| Formula | Space group | Method | Remark | Calculated band gap E<sub>g</sub> [eV] |
|---|---|---|---|---|
| scandium hydride ScH<sub>3</sub> | Fm-3m, no. 225 | DFT (r2SCAN) | - | 0.00 |
| CaSO<sub>4</sub> | I4<sub>1</sub>/amd, no. 141 | hybrid DFT (HSE06) | - | 8.03 |
| Pr3ReO7 | Cmcm | hybrid DFT (HSE06) | 4f levels left out | 1.62 |
| NaPdPSe₄ | I4/mcm | hybrid DFT (HSE06) | - | 1.68 |
| C<sub>9</sub>H<sub>16</sub>O<sub>5</sub>S | P2<sub>1</sub>, no. 4 | hybrid DFT (HSE06) | - | 6.24 |
| Y-Sn compound Y<sub>2</sub>Sn<sub>5</sub> | Pmmn, no. 59 | DFT (r2SCAN) | - | 0.00 |
| Cr-Fe-Pt compound CrFe<sub>4</sub>Pt | F-43m, no. 216 | hybrid DFT (HSE06) | - | 0.00 |
| IrP4 | P21/c | hybrid DFT (HSE06) | - | 0.00 |
| barium platinum silicide Ba<sub>2</sub>PtSi | P2<sub>1</sub>/m, no. 11 | hybrid DFT (HSE06) | - | 0.00 |
| K3CuP2S7 | P21/c | r2SCAN+rVV10 | - | 2.48 |
| cesium magnesium neptunium sulfide Cs<sub>2</sub>MgNp<sub>2</sub>S<sub>6</sub> | C2/m, no. 12 | hybrid DFT (HSE06) | - | 2.57 |
| BaEuAg2P2 | P-3m1 | DFT (r2SCAN) | - | 0.00 |
| NiRh3B3 | R-3 | DFT (r2SCAN) | - | 0.00 |
| Cs<sub>5</sub>AsO<sub>4</sub>F<sub>2</sub> | Amm2, no. 38 | hybrid DFT (HSE06) | - | 5.00 |
| CaY7 | Fm-3m | DFT (r2SCAN) | - | 0.00 |
| ZrBr<sub>2</sub>Cl<sub>6</sub> | C2/c, no. 15 | hybrid DFT (HSE06) | - | 3.42 |